DFT results

## Ba2CrNbS5O [I4mm]
GGA-PBEsol results
remark: not the ground state; doubtful: the cell and its end members may not have kept one structure
formation energy referenced to the Fm-3m phases of Ba2CrNbO6 and Ba2CrNbS6: 33.60 meV atom⁻¹